Computed values

## intermediate in the aqueous cleavage of the Si-C bond of Si(OH)3-CH3 (a cluster model of a low-k organosilicate) by OH⁻, 4 further explicit waters, etchant at 1 mol/L, associative path; at this point: adduct
ωB97M-V/SMD//B3LYP-D4 results
Si–C(leaving group) Wiberg bond index: 0.76
IAO charge on the central Si atom: 1.76 e
IAO atomic charge on the departing C atom: -0.92 e

## second transition state in the aqueous cleavage of the Si-C bond of SiF3-CH3 (a cluster model of a low-k organosilicate) by water, 6 further explicit waters, in pure water, associative path; at this point: 2 H transfers
ωB97M-V/SMD//B3LYP-D4 results
Si–C(leaving group) Wiberg bond index: 0.79
IAO charge on the central Si atom: 1.91 e
IAO atomic charge on the departing C atom: -0.93 e